Formula & Space group & System & Method & Remark & Result & experiment \\
\hline
rhombohedral GeBiSbSe$_4$ & R3m & - & rev-vdW-DF2 & - & calculated E$_{gap}$ 0.24 eV & - \\
orthorhombic SiS2 & Ibam & neutral Si vacancy, 36-atom cell, S-rich & r²SCAN+D3(BJ) & - & formation energy E$_f$ 2.50 eV & - \\
rhombohedral CdPbSTe & R3m & (11$\bar{2}$0) facet, 8.4 Å film & HSE06@PBE & - & E$_{vac}$ − E$_{CBM}$ 3.50 eV & - \\
alpha-SnO & P4/nmm & 2D form, 1 layer & PBE+D3(BJ) & - & calculated direct band gap 3.172 eV & bulk SnO (P4/nmm): smallest direct gap 2.27 eV \\
MoRu & P-6m2 & (11-20) surface, 6.9 Å film & DFT (PBE) & - & specific surface energy 2.67 J m⁻² & - \\
BaZrO3 & Cmmm & N substituting for O (site 2 of 2), under +0.8% of biaxial strain in the (110) plane, 8.33% N & DFT (PBE) & - & unit-cell parameter a 5.960 Å; length of lattice vector b 6.027 Å; c lattice constant 4.262 Å; ⟨d⟩ from the doped site to its 2 NNs 2.163 Å; atomic volume change ΔΩ/Ω$_0$ 0.200 % & - \\
GeBiSbTe4 & R3m, rhombohedral & two-dimensional (2D) nanosheet, 2 layers & DFT-LDA & - & E$_{vac}$ − E$_{CBM}$ 4.42 eV & - \\
monoclinic ordered Ta$_{0.5}$Nb$_{0.5}$SSe & C2/m & 2D form, 2 layers & PBE+D3(BJ) & - & cleaving energy 0.55 J m⁻² & - \\
trigonal ordered CdSe$_{0.5}$Te$_{0.5}$ & P3m1 & (11$\bar{2}$0) facet, 4.4 Å film & DFT (PBE) & - & E$_{vac}$ − E$_{CBM}$ 3.26 eV & - \\
fluorite-type PtAl2 & Fm-3m & (110) surface, 4.2 Å film & rSCAN & - & vacuum work function 4.67 eV & - \\
tetragonal ordered MgSn$_{0.5}$Si$_{0.5}$N$_2$ & I$\bar{4}$ & - & DFT (PBEsol) & - & C13 130.1 GPa; C33 184.7 GPa; C44 123.2 GPa & - \\
trigonal ZrAlN$_2$ & P$\bar{3}$m1 & (10$\bar{1}$0) facet, 5.2 Å film & DFT (PBE) & - & vacuum work function 3.98 eV & - \\
trigonal ordered Hg$_{0.5}$Zn$_{0.5}$Se$_{0.5}$Te$_{0.5}$ & P3m1 & - & r²SCAN+D4 & doubtful: it includes the strain energy of another functional's geometry & ΔE$_f$ -0.38 eV atom⁻¹ & - \\
trigonal TiMoN$_2$ & P$\bar{3}$m1 & (10$\bar{1}$0) facet, 9.8 Å film & DFT (PBEsol) & - & average DOS within approximately ±0.2 eV of the Fermi level 0.441 states/eV per atom & - \\
Heusler ZrCo2Sn & Fm-3m & (110) surface, 6.6 Å film & r²SCAN+rVV10 & - & average DOS within approximately ±0.2 eV of the Fermi level 0.613 states/eV per atom; spin polarisation in the vicinity of the Fermi level -16.91 %; largest local spin magnetic moment μ$_{spin}$ 1.213 μ_B & - \\
PtNi3Al4 & P4/mmm & (110) surface, 10.2 Å film & DFT (PBEsol) & - & average DOS within approximately ±0.2 eV of the Fermi level 0.459 states/eV per atom & - \\
FeNiB$_2$ & - & (010)-cut slab, about 9 Å thick (on the ordered crystal's own axes), with Co for the outermost Fe & HSEsol & doubtful: this k-mesh is coarse for a metal & vacuum work function 5.21 eV & - \\
hexagonal AgAl & P$\bar{6}$m2 & neutral antisite Al on the Ag sublattice (Al$_{\mathrm{Ag}}$), 36-atom cell & DFT-LDA & - & average DOS within approximately ±0.4 eV of the Fermi level 0.294 states/eV per atom & - \\
Mg2Pb & Fm-3m & (110) surface, 9.8 Å film & DFT (PBE) & doubtful & average DOS within approximately ±0.2 eV of the Fermi level 0.037 states/eV per atom & - \\
Zr$_2$AlC MAX phase & P6$_3$/mmc & (11$\bar{2}$0) facet, 6.5 Å film & DFT (PBEsol) & doubtful: it includes the strain energy of another functional's geometry & specific surface energy 2.14 J m⁻² & - \\
tetragonal Fe$_7$Co$_4$Ni$_3$ & P4/mmm & Zn substitutional on Fe (Zn$_{\mathrm{Fe}}$) (site 3 of 4), 14.3% Zn & DFT (PBEsol) & - & unit-cell parameter a 2.842 Å; c lattice constant 19.21 Å; ⟨d⟩ from the doped site to its 14 NNs 2.629 Å; atomic volume change ΔΩ/Ω$_0$ 0.790 % & - \\
monoclinic ordered Si$_{1.5}$Ge$_{0.5}$C & P2$_1$ & - & optB86b-vdW & - & calculated E$_{gap}$ 0.00 eV & - \\
BN & F-43m & (110) surface, 5.1 Å film & MS2 & doubtful: it includes the strain energy of another functional's geometry & specific surface energy 2.98 J m⁻² & - \\
monoclinic InAlBN$_3$ & Cm & neutral antisite B on the Al sublattice (B$_{\mathrm{Al}}$) (site 2 of 2), 36-atom cell, from the pure elements & r2SCAN meta-GGA & doubtful: it includes the strain energy of another functional's geometry & formation energy E$_f$ 1.50 eV & - \\
1T-SnS$_2$ & - & neutral Li at an interstitial site (Li$_{\mathrm{i}}$), 27-atom cell, S-rich & r²SCAN+rVV10 & doubtful: it includes the strain energy of another functional's geometry & formation energy E$_f$ -1.61 eV & - \\
hexagonal MoSSe & P6$_3$mc & 2D form, 1 layer & DFT-LDA & doubtful & ionization energy 5.52 eV & - \\
rhombohedral MnS & R$\bar{3}$m & Se substitutional on S (Se$_{\mathrm{S}}$), 1 in 14 & MACE-MPA-0 (machine-learned potential) & - & energy of substitution 0.44 eV & - \\
orthorhombic TiSi$_2$O$_6$ & C222 & neutral Ti vacancy (V$_{\mathrm{Ti}}$), 36-atom cell, from the pure elements & MACE-MPA-0 (machine-learned potential) & - & formation energy E$_f$ 16.63 eV & - \\
MgO & - & (001) facet, 10.5 Å film & DFT (PBEsol) & - & E$_{vac}$ − E$_{CBM}$ 1.59 eV & MgO (Fm-3m): electron affinity 1 eV \\
tetragonal ordered In$_{0.4}$Ga$_{0.6}$P$_{0.2}$As$_{0.8}$ & I$\bar{4}$m2 & (100) facet, 4.1 Å film & PBE+D3(BJ) & - & E$_{vac}$ − E$_{CBM}$ 3.83 eV & - \\
rhombohedral WPBr & R3m & - & DFT-LDA & doubtful: it includes the strain energy of another functional's geometry & ΔE$_f$ -0.28 eV atom⁻¹ & - \\
InGa2Al2As5 & R3m & (11-20) surface, 6.1 Å film & DFT (PBEsol) & - & specific surface energy 0.72 J m⁻² & - \\